Computed values

When a shorted FeCAP made of (001)-oriented Pca21 Hf0.5Zr0.5O2 and W(110) electrodes (thickness: 8 cation planes, alloy: ordered, electrodes: bcc W strained to the film, model: abrupt, single-domain, P reference: cubic fluorite, top interface: 100% La on the outermost cation sites and 1/2 O removed per site, P direction: top to bottom) is calculated with PBEsol on r²SCAN+rVV10 geometries (remark: not checked against measurements), the out-of-plane electric field in the film (negative when opposite to the polarization) is -1.8 MV/cm.
We ran LDA on r²SCAN+rVV10 geometries on a zero-bias junction of w-GaN(0001) with Ti-terminated TiC(111) on both sides (8 cation layers, mismatch taken up by straining the rock-salt TiC, abrupt interfaces, no domain walls) (remark: not checked against measurements; a band edge is near the Fermi level in r2SCAN+rVV10, so carriers may spill into the film) and found that its out-of-plane electric field in the film (negative when opposite to the polarization) is 4.4 MV/cm.
We ran LDA on r²SCAN+rVV10 geometries on a shorted capacitor of wurtzite AlN (0001) between NbN(110) electrodes (8 cation planes thick, rock-salt NbN strained to fit the film, abrupt single-domain model) (remark: not checked against measurements) and found that its out-of-plane electric field in the film (negative when opposite to the polarization) is -3.8 MV/cm.
When a shorted FeCAP made of (111)-oriented Pca21 Hf0.5Zr0.5O2 and Ru(0001) electrodes (6 cation planes thick, ordered alloy, hcp Ru strained to fit the film, abrupt single-domain model, polarization counted from cubic fluorite, with 1/4 O removed for each outermost cation at its top interface, polarized toward the top interface) is calculated with TASK on r²SCAN+rVV10 geometries (remark: not checked against measurements), the out-of-plane electric field in the film (negative when opposite to the polarization) is 0.4 MV/cm.